DFT results

NiAl (R-3m) was studied in SevenNet-0 (machine-learned potential), where its energy relative to the CsCl type structure equals 226.9 meV/atom. B2 VRu (Pm-3m) (initial space group P4/mmm) was studied in RPA@r2SCAN, where its energy relative to the CsCl type structure equals -0.13 meV/atom. Within MS2, PdIn (P6/mmm) (remark: doubtful: it includes the strain energy of another functional's geometry) is found to have an energy relative to the CsCl type structure of 55.69 meV/atom. Within MEAM (force field), PdCu (R-3m) is found to have an energy relative to the CsCl type structure of 48.30 meV/atom. MnCo (R-3m) was studied in WC (remark: not the ground state; doubtful: it includes the strain energy of another functional's geometry), where its energy relative to the CsCl type structure equals 73.49 meV/atom. L10 FeNi was studied in MACE-MPA-0 (machine-learned potential), where its energy relative to the CsCl type structure equals -112.9 meV/atom. VNi (R-3m) was studied in SevenNet-0 (machine-learned potential), where its energy relative to the CsCl type structure equals -32.33 meV/atom. EuHg (Pm-3m) (started as Pnma) was studied in mBEEF (remark: doubtful: it includes the strain energy of another functional's geometry), where its energy relative to the CsCl type structure equals 1.36 meV/atom.